Formula  Space group  Method  Result
La8Zn2Si  C2/m  r2SCAN meta-GGA  enthalpy of formation -0.24 eV atom⁻¹
LaY3Al4  P4/mmm, #123  r2SCAN meta-GGA  imaginary part of the interband dielectric function at 3 eV 15; imaginary part of the interband dielectric function at 5 eV 3.5
CsC6HO4Cl2·2H2O  P21/c  r2SCAN+rVV10 shifted to the HSE06 gap  long-wavelength index of refraction 1.88; high-frequency relative permittivity 3.53; real refractive index (589 nm) 2.21; zero-frequency electronic birefringence Δn(0) 0.272; birefringence value (Δn) at λ = 589 nm 0.556; direct optical absorption onset E_onset at 1 μm⁻¹ 2.05 eV
CaCuAs2  Pnma, #62  r2SCAN meta-GGA  CIELAB lightness L* 64; CIELAB red-green coordinate a* 0.00; b* coordinate in CIELAB colour space -9; CIELAB chroma C* 9
HfRuSn  Pnma  r2SCAN meta-GGA  optical reflectivity R at 450 nm 47 %; optical reflectivity R at 550 nm 50 %; optical reflectivity R at 633 nm 51 %; optical reflectivity R at 650 nm 51 %
Hf2TiCu  P4/mmm, #123  r2SCAN meta-GGA  imaginary part of the interband dielectric function at 0.5 eV 68; imaginary part of the interband dielectric function at 0.75 eV 46; imaginary part of the interband dielectric function at 1 eV 44; imaginary part of the interband dielectric function at 1.25 eV 39; imaginary part of the interband dielectric function at 1.5 eV 39; imaginary part of the interband dielectric function at 2 eV 23
BaPt5Sn2  Immm  r2SCAN meta-GGA  Ba-site V_zz 7.26 ×10²¹ V/m²; electric field gradient asymmetry η at the barium nucleus 0.38; magnitude of C_Q(Ba) 41.5 MHz; highest nuclear quadrupole resonance frequency of barium 21.2 MHz; Sn-site V_zz 14.4 ×10²¹ V/m²; electric field gradient asymmetry η at the tin nucleus 0.17
dysprosium oxymolybdate  C2/c, #15  r2SCAN meta-GGA  ratio of bulk modulus to shear modulus 2.22; v_l 5.28 km s⁻¹; S-wave velocity V_S 2.80 km s⁻¹; average speed of sound 3.13 km s⁻¹; Debye characteristic temperature 400 K; theoretical minimum κ_L 1.1 W m-1 K-1
Sr2ZnHfS5  Cmc21, #36  r2SCAN meta-GGA  average electron effective mass 0.54 m_0
orthorhombic calcium metastannate  -  r2SCAN + spin-orbit coupling  energy separation of the spin-split valence bands 0.00 meV; spin-splitting parameter α of the valence band 0.00 eV Å; conduction-band spin splitting 0.00 meV; conduction band spin splitting parameter α_c 0.00 eV Å
KMnScF6  P-31c, #163  r2SCAN+U  ΔE_hull 37 meV per atom; mass per unit volume 2.81 g/cm³
Sr2Ni2Sn2N  C2/m, #12  r2SCAN meta-GGA  second-order elastic constant C44 35.4 GPa; second-order elastic constant C55 25.3 GPa; second-order elastic constant C66 35.2 GPa; second-order elastic constant C15 -19.2 GPa; second-order elastic constant C25 3.9 GPa; second-order elastic constant C35 -5.3 GPa
BaSrNp2O6  Cmmm, #65  r2SCAN shifted to the HSE06 gap  direct optical absorption onset E_onset at 1 μm⁻¹ 3.48 eV; computed offset of the absorption onset above the band gap 0.52 eV; direct optical absorption onset E_onset at 10 μm⁻¹ 3.90 eV; direct contribution to the absorption coefficient at 589 nm 0.00 per μm; ideal solar cell efficiency η (thickness L = 0.5 μm, direct absorption) 1.1 %
Li4NdTm3Se8  R-3m, #166  r2SCAN meta-GGA  d_NN(Li–Se) 2.78 Å; d_NN(Tm–Se) 2.82 Å; d_NN(Nd–Se) 2.92 Å
La12Si6Bi  Im-3, #204  r2SCAN meta-GGA  magnetization 0.056 T; spin polarization at the Fermi level 68 %
RaCuFeCmO5  P4mm, #99  r2SCAN+U  Ra-site V_zz 19.1 ×10²¹ V/m²; electric field gradient asymmetry η at the radium nucleus 0.03; Cu-site V_zz -9.94 ×10²¹ V/m²; electric field gradient asymmetry η at the copper nucleus 0.00; magnitude of C_Q(Cu) 52.9 MHz; highest nuclear quadrupole resonance frequency of copper 26.4 MHz
ZrCu5Al7  Imm2, #44  r2SCAN meta-GGA  optical reflectivity R at 450 nm 60 %; optical reflectivity R at 550 nm 59 %; optical reflectivity R at 633 nm 57 %; optical reflectivity R at 650 nm 57 %
La3YbO4Se3  Amm2  HSE06 hybrid DFT  computed min. direct gap 1.78 eV
K2CdPH  P21/m, #11  r2SCAN meta-GGA  number of 1s electrons per hydrogen atom in filled states 1.6; centroid of the occupied H 1s PDOS (E_VBM = 0) -3.20 eV
La2MgNi4Si3  P-4m2, #115  r2SCAN meta-GGA  imaginary part of the interband dielectric function at 0.5 eV 93; imaginary part of the interband dielectric function at 0.75 eV 41; imaginary part of the interband dielectric function at 1 eV 24; imaginary part of the interband dielectric function at 1.25 eV 18; imaginary part of the interband dielectric function at 1.5 eV 16; imaginary part of the interband dielectric function at 2 eV 14
W2PdPt3  Pmm2  r2SCAN meta-GGA  intraband plasma frequency 5.57 eV; root-mean-square Fermi velocity 5.67 ×10⁵ m/s; ρ_0λ product 9.71 ×10⁻¹⁶ Ω m²; ħω_p,min 3.51 eV; largest principal value of ω_p 7.47 eV; ρλ along the most favorable axis 5.70 ×10⁻¹⁶ Ω m²
Y5Al4  C2/m, #12  r2SCAN meta-GGA  second-order elastic constant C46 -1.3 GPa
C12H18MnO14S2  P-1, #2  r2SCAN+U+rVV10  second-order elastic constant C44 11.2 GPa; second-order elastic constant C55 16.3 GPa; second-order elastic constant C66 13.2 GPa; second-order elastic constant C14 3.9 GPa; second-order elastic constant C15 -3.0 GPa; second-order elastic constant C16 10.9 GPa
La3CuAg2  P4/mmm, #123  r2SCAN meta-GGA  bulk modulus 54 GPa